DFT results

* bare Ru(0001) surface, HfCl4 adsorbed on a full inhibitor layer of (dimethylamino)dimethyl(octyl)silane (bound by SiMe2(nOct)(NMe2) → SiC12H28N* + ½ H2; 1.9 per nm²), less one molecule per cell,, surface cell area 1.57 nm², p = 10 Pa: transition-state theory on optB88-vdW//r2SCAN+rVV10 (remark: not checked against measurements; it binds more strongly between the inhibitors; the reference layer relaxed to a lower form; with estimated vibrations) log10 of the equilibrium fractional coverage by the intact molecule, ignoring reactions (250 °C) -7.6
* clean TiN(100), Mo(CO)6 adsorbed on a full inhibitor layer of ethanethiol (bound by EtSH → C2H5S* + ½ H2; 5.0 per nm²), less one molecule per cell,, surface cell area 1.78 nm², p = 10 Pa: transition-state theory on optB88-vdW//r2SCAN+rVV10 (remark: not checked against measurements; with estimated vibrations) log10 of the equilibrium fractional coverage by the intact molecule, ignoring reactions (250 °C) -7.4
* bare W(110) surface, tris(dimethylamino)silane adsorbed on a full inhibitor layer of butanethiol (bound by BuSH → C4H9S* + ½ H2; 6.1 per nm²), surface cell area 1.48 nm², p = 10 Pa: transition-state theory on optB88-vdW//r2SCAN+rVV10 (remark: not checked against measurements; with estimated vibrations) log10 of the equilibrium fractional coverage by the intact molecule, ignoring reactions (250 °C) -9.0
* amorphous HfO2 with 6.7 OH per nm², (cyclopentadienyl)tris(dimethylamido)zirconium adsorbed on a full inhibitor layer of (dimethylamino)trimethylsilane (bound by SiMe3(NMe2) + H* → SiC3H9* + C2H7N; 2.5 per nm²), 1.19 nm² cell, gas at 10 Pa: transition-state theory on rev-vdW-DF2//r2SCAN+rVV10 (remark: not checked against measurements; one patch of a glass that a learned potential made; with estimated vibrations) log10 of the equilibrium fractional coverage by the intact molecule, ignoring reactions (250 °C) -9.5
* hydroxylated α-cristobalite SiO2(101) (4.9 single silanols/nm²), bis(cyclopentadienyl)ruthenium adsorbed, surface cell area 1.63 nm², p = 10 Pa: transition-state theory on ωB97M-V//r2SCAN+rVV10 (remark: not checked against measurements) log10 of the equilibrium fractional coverage by the intact molecule, ignoring reactions (250 °C) -5.2
* amorphous Si3N4 with 4.3 NH2 and 4.3 NH per nm², carrying the product of N-H* + CoCp2 → N-Co(C5H5)* + CpH, H2 adsorbed, 1.16 nm² cell, gas at 10 Pa: transition-state theory on ωB97M-V//r2SCAN+rVV10 (remark: not checked against measurements; a bond of the adsorbed molecule is much longer than in the gas; includes a rearrangement of the surface; one patch of a glass that a learned potential made; the precursor's own reaction is doubtful; the reference surface relaxed to a lower form; the slab has a lower form) log10 of the equilibrium fractional coverage by the intact molecule, ignoring reactions (250 °C) -8.9
* bare Cu(110) surface, HfCl4 adsorbed on a full inhibitor layer of butanethiol (bound by BuSH → C4H9S* + ½ H2; 5.6 per nm²), less one molecule per cell,, surface cell area 1.08 nm², p = 10 Pa: transition-state theory on r2SCAN+rVV10 (remark: not checked against measurements; with estimated vibrations) log10 of the equilibrium fractional coverage by the intact molecule, ignoring reactions (250 °C) -8.8
* bare Mo(110), Mo(CO)6 adsorbed on a full inhibitor layer of diethyl sulfide (bound by Et2S → C2H5S* + C2H5*; 2.6 per nm²), 1.54 nm² cell, gas at 10 Pa: transition-state theory on rev-vdW-DF2//r2SCAN+rVV10 (remark: not checked against measurements; with estimated vibrations) log10 of the equilibrium fractional coverage by the intact molecule, ignoring reactions (250 °C) -8.6
* bare a-Al2O3, tricarbonyl(2,3-dimethylbutadiene)ruthenium adsorbed, surface cell area 1.11 nm², p = 10 Pa: transition-state theory on optB88-vdW//r2SCAN+rVV10 (remark: not checked against measurements; one patch of a glass that a learned potential made) log10 of the equilibrium fractional coverage by the intact molecule, ignoring reactions (250 °C) -3.6